First-principles data

With B2GP-PLYP-D3(BJ)//ωB97X-D3(BJ), we obtain for gaseous ZrMeCl (name: chloro(methyl)zirconium) (remark: the singlet is spin-contaminated, so the true gap may differ much; a ground state's spin is unsure) a S–T gap E_singlet − E_triplet (without ZPVE) of 0.09 eV.
With ωB97X-D3(BJ), we obtain for gaseous GaMe2(PH3)⁻ (singlet, anion of: dimethyl(phosphine)gallium) a Ga partial atomic charge (Hirshfeld) of -0.15 e, a Hirshfeld charge q of the least positively charged methyl ligand of -0.39 e, a highest signed partial charge on one Me ligand (Hirshfeld partitioning) of -0.38 e and a phosphine Hirshfeld charge of -0.08 e.
Calculations on S on Si's site next to interstitial C in diamond cubic Si (Fd-3m) (charge +1, spin 1/2, about Cs symmetry, nucleus: Si with 4 Si at 2.35 to 2.36 Å, 3.37 Å from the atom with the most spin, mean of 2 alike) with PBEsol on HSE06 geometries (remark: another electronic state than HSE06's) yield a spin density integrated over the atom's Voronoi cell of 0.014 electrons.
Calculations on an isolated pair of neutral Be and Ne atoms (lowest electronic state found, classical scattering by the repulsive part of the potential, Be striking Ne at rest, by laboratory energy) with scalar-relativistic r2SCAN (remark: not checked against measurements) yield a nuclear stopping cross section per target atom at a projectile energy of 145 eV of 76.5 eV Å², a nuclear stopping cross section per target atom at a projectile energy of 434 eV of 112 eV Å², a nuclear stopping cross section per target atom at a projectile energy of 1447 eV of 123 eV Å² and a nuclear stopping cross section per target atom at a projectile energy of 4340 eV of 116 eV Å².
Calculations on an O atom (bonded to 2 In and 2 Zn; 2.91 Å from the defect) at an O vacancy holding one H (charge +1; as H on metal; the missing O was bonded to 2 In and 2 Zn; nearest metals Zn at 1.8 Å, Zn at 2.3 Å, In at 2.5 Å, In at 2.6 Å and Zn at 2.8 Å) in amorphous In-Zn oxide (In:Zn = 1:3) with HSE06 on r2SCAN geometries (remark: such values missed their lab check; a learned potential made the glass) yield a ¹⁷O quadrupole coupling constant (C_Q) of -3.83 MHz.
With ωB97M-V//ωB97X-D3(BJ), we obtain for gaseous W(NtBu)(NMe2)⁻ (triplet, anion of: (tert-butylimido)(dimethylamido)tungsten) (remark: the singlet is spin-contaminated, so the true gap is probably about twice this; a ground state's spin is unsure) a S–T gap E_singlet − E_triplet (without ZPVE) of 0.36 eV.
With ωB97M-V//ωB97X-D3(BJ), we obtain for the gas-phase dissociative electron attachment e⁻ + Ni(dmap) → Ni + dmap⁻ (dmap: 1-dimethylamino-2-propoxo) (remark: not checked against measurements; the double hybrid and the other functionals disagree) a 0 K thermochemical limit for the reaction of 1.95 eV.
With r2SCAN with semicore states, we obtain for an O atom (bonded to 4 In at 2.15 to 2.27 Å) in a-In–Ga–Zn–O with cation ratio In:Ga:Zn = 2:1:1 (defect-free, quenched sample 3) (remark: such values missed their lab check; a learned potential made the glass; the sign means little, as η is near 1) a ¹⁷O quadrupole coupling constant (C_Q) of 1.73 MHz.